[MGGAC] SnMg2SiAs4 (I-4): calculated bandgap energy = 2.21 eV
[DFT-HSE06] Nb3AsP2(010) surface (Fdd2), film thickness 7.1 Å (remark: doubtful: the gap is so narrow that the bands may be crossed or inverted): calculated bandgap energy = 0.03 eV
[HSE12s] KLiCrO4 (I-4), (100) surface, 13.8 Å film: calculated bandgap energy = 4.65 eV
[rVV10] BiZnMg (C2/m): calculated bandgap energy = 0.00 eV
[HISS] CdMg2S2Se(010) surface (Cmc21), film thickness 7.1 Å: calculated bandgap energy = 3.94 eV
[DFT-PBEsol] AgRaSF (P4/nmm): calculated bandgap energy = 1.21 eV
[r²SCAN+rVV10] Mn2CdBr6 (C2/m), 2D sheet, N = 2 layers: calculated bandgap energy = 2.78 eV
[DFT-HSE06] Hg2CdTe3(110) surface (F222), film thickness 7.5 Å: calculated bandgap energy = 0.00 eV
[SG4] La6NiSn2 (Fm-3m): calculated bandgap energy = 0.00 eV
[DFT-PBEsol] Ga3AlCu4Zr4 (P-43m): calculated bandgap energy = 0.00 eV
[DFT-HSE06] Au2SiTe4 (I-42m): calculated bandgap energy = 0.00 eV
[DFT-HSE06] Au2ScSi(001) surface (Cmcm), film thickness 13.9 Å: calculated bandgap energy = 0.00 eV
[LDA (VWN)] Al4Ni3Co3Ta2 (I4/mmm): calculated bandgap energy = 0.00 eV
[DFT-HSE06] NbAlO4(010) surface (P21212), film thickness 7.4 Å: calculated bandgap energy = 3.92 eV
[HSE12] AlInCu2Se4 (I-42m): calculated bandgap energy = 1.55 eV
[HISS] Ra2AsI(11-20) surface (R-3m), film thickness 7.4 Å: calculated bandgap energy = 0.84 eV
[HISS] CdZn3Se2Te2 (P3m1), (11-20) surface, 6.3 Å film: calculated bandgap energy = 3.09 eV
[DFT-HSE06] Ti2Zr2N3(001) surface (C2/m), film thickness 10.2 Å: calculated bandgap energy = 0.00 eV
[DFT-PBEsol] Pt3Ba(10-10) surface (R-3m), film thickness 6.6 Å: calculated bandgap energy = 0.00 eV
[DFT-HSE06] Au3Cu (Pm-3m), (311) surface, 7.2 Å film: calculated bandgap energy = 0.00 eV [measured: bulk Au3Cu (ordered L1_2, Pm-3m): band gap 0 eV (metallic, no gap)]
[HSE12s] Bi2GaZr2Hf4 (Amm2): calculated bandgap energy = 0.00 eV
[DFT-HSE06] Zr4RuRh (P4/mmm), (110) surface, 9.3 Å film: calculated bandgap energy = 0.00 eV
[HSE06+D3(BJ)] Sc2MgBr6 (C2/m), 2D sheet, N = 2 layers: calculated bandgap energy = 0.00 eV
[r²SCAN+D3(BJ)] Ga6Te2Se3S (Cm), sheet, 2 layers: calculated bandgap energy = 1.80 eV